Simulation summary

At the r2SCAN on HSE06 geometries level, Si on Al's site next to Si on Al's site in α-Al2O3 (R-3c) (charge -1, spin 1/2, about C3 symmetry, nucleus: Al with 6 O at 1.89 to 1.97 Å, 2.85 Å from the atom with the most spin) (remark: this charge is never the stable one; the isotropic part lacks core polarization) shows an isotropic ²⁷Al HFCC of -4.78 MHz and an axial part b of the aluminum-27 hyperfine interaction (A∥ = A_iso + 2b) of 3.85 MHz. According to DD-PBE0 on HSE06 geometries, a Sc_Al-O_N pair in AlN (charge 0, spin 1/2, about C1 symmetry, nucleus: Al with 4 N at 1.87 to 1.91 Å, 3.0 Å from the atom with the most spin) (remark: the isotropic part lacks core polarization) has an isotropic ²⁷Al HFCC of -6.62 MHz and an axial part b of the aluminum-27 hyperfine interaction (A∥ = A_iso + 2b) of 3.74 MHz.